ordered Ta0.5Nb0.5NiSi2 (P4mm, no. 99) | r²SCAN | calculated band gap: 0.00 eV
MoNi2Si3 (Pmc21, no. 26) | WC | density of states within about 0.4 eV of the Fermi level: 0.275 states/eV per atom
Cu2InAlTe4 (I-42m), (100) surface, 9.1 Å film | HISS | calculated band gap: 1.46 eV
LuScHfO5 (Cmc21, no. 36), hafnium-site zirconium (ZrHf), 1/4 substitution | HSE06 | calculated widest gap near the Fermi level: 6.363 eV | calculated gap between filled and empty levels: 6.363 eV
V2Pt (Fmmm, no. 69), (001)-oriented surface, 5.9 Å thick film | HSE06 | density of states within about 0.2 eV of the Fermi level: 0.814 states/eV per atom
Sr3Ga8 (P-1, no. 2), neutral gallium vacancy (VGa) (site 2 of 4), 44-atom simulation cell | r²SCAN | mean outward shift of the defect site's first shell of neighbours: 0.060 Å | largest shift of a host atom: 0.103 Å
CeCu2Si2, (100) film, about 8 Å thick, with Y for the outermost Ce | MS0 | work function: 4.21 eV
SnSiO3 (R-3, no. 148) | HSE06 | calculated widest gap near the Fermi level: 3.084 eV | calculated gap between filled and empty levels: 3.084 eV
ordered In0.6Ga0.4P0.8Sb0.2 (Cm, no. 8), (010)-oriented surface, 4.1 Å thick film | HSE06 | calculated band gap: 2.39 eV
NbZnGa (P4/nmm), (100) surface, 9.2 Å film | PBEsol | work function: 4.45 eV
Si3CGe2 (P3m1, no. 156), (11-20)-oriented surface, 7.3 Å thick film | PBEsol | surface energy: 0.71 J/m²
Zr2PtGe2 (C2/m) | SOGGA | density of states within about 0.2 eV of the Fermi level: 0.472 states/eV per atom